Task: estimate the r2SCAN meta-GGA result for a (101)-oriented rutile MgF2 surface.
Answer: surface energy 0.90 J/m2

Task: estimate the r2SCAN meta-GGA result for a (001)-oriented IrBi2 surface in P21/c, No. 14.
Answer: surface energy 0.86 J/m2

Task: estimate the r2SCAN meta-GGA result for a (311)-oriented Ta3Co2OsN surface in Fd-3m, No. 227 (non-spin-polarized).
Answer: surface energy 3.06 J/m2

Task: estimate the r²SCAN+U result for a (111)-oriented Li2MnHfO4 surface in P4122, No. 91.
Answer: surface energy 1.06 J/m2

Task: estimate the r2SCAN meta-GGA result for the (001) surface of HfTa2C2 in Immm.
Answer: surface energy 2.96 J/m2

Task: estimate the r2SCAN meta-GGA result for the (0001) surface of Pd6Au3In in R-3m.
Answer: surface energy 1.09 J/m2

Q: What does r2SCAN meta-GGA give for a (110)-oriented MgGa2SiP4 surface in I-42m, No. 121?
A: The surface energy is 0.90 J/m2.

Q: What does r2SCAN meta-GGA give for a (1-20)-oriented ZnGa3ON3 surface in P1, No. 1?
A: The surface energy is 1.54 J/m2.